RPBE//rev-vdW-DF2 gives COOH on Ru(10-15) precovered with 1.8 ethylbenzene molecules per nm² (1.69 nm² cell, PhEt: ethylbenzene) (remark: the same calculation in rev-vdW-DF2 missed its lab check on clean surfaces; the clean surface's cell may differ in width) a change in adsorption energy from the clean surface (positive if weaker) of -0.14 eV.
RPBE on r²SCAN+rVV10 geometries gives a hexagonal wurtzite AlN(0001) slab between the Ti-terminated (111) surfaces of two TiN electrodes shorted together (8 cation planes thick, rock-salt TiN strained to fit the film, abrupt single-domain model, with 2/3 N added for each outermost cation at its top interface, polarized away from the top interface) (remark: not checked against measurements; an electrode reconstructed; sensitive to spin in the reference capacitor) a shift of the top interface's electron barrier from the stoichiometric interface's of 0.89 eV.